Computed values

Calculations on Pd₅Al [P-62m, No. 189] with DFT (r2SCAN) yield a reflectivity at 450 nm of 58 %, a reflectivity at 550 nm of 61 %, a reflectivity at 633 nm of 63 % and a reflectivity at 650 nm of 64 %.